Computed values

We ran HSE on C(O)–Y(Hf) in monoclinic hafnium oxide (charge +2, spin 1/2, on the O site with 3 Hf at a mean 2.08 Å, about C1 symmetry, nucleus: Hf with 6 O at 2.03 to 2.28 Å and 1 C at 2.52 Å, 2.52 Å from the atom with the most spin) (remark: the isotropic part lacks core polarization) and found that its Hf-177 isotropic HFCC is 62.2 MHz and its ¹⁷⁷Hf dipolar HFC A_dip (A∥ = A_iso + 2A_dip) is 6.57 MHz.